Computed values

Hf-Rh-Zn compound HfRh4Zn3 (P4/mmm, tetragonal) / r²SCAN / mean atomic volume: 14.2 Å^3/atom
CsRbCoI4 (cesium rubidium cobalt iodide) (P21/m, monoclinic) / r2SCAN+U+rVV10 / mean atomic volume: 43.4 Å^3/atom
SrSnVF6 (P-31c) / r2SCAN+U / mean atomic volume: 15.9 Å^3/atom
Fe-Ni-Al compound Fe3Ni12Al (P4/mmm, tetragonal) / r²SCAN / mean atomic volume: 10.9 Å^3/atom
Cs3KNp2Te6 (cesium potassium neptunium telluride) (C2/m, monoclinic) / r2SCAN+rVV10 / mean atomic volume: 41.6 Å^3/atom
InAlF4 (P4/mmm) / r²SCAN / mean atomic volume: 14.0 Å^3/atom
Zr3Ti (P63/mmc) / r²SCAN / mean atomic volume: 21.9 Å^3/atom
La2B2C3 (C2/m, monoclinic) / r²SCAN / mean atomic volume: 16.3 Å^3/atom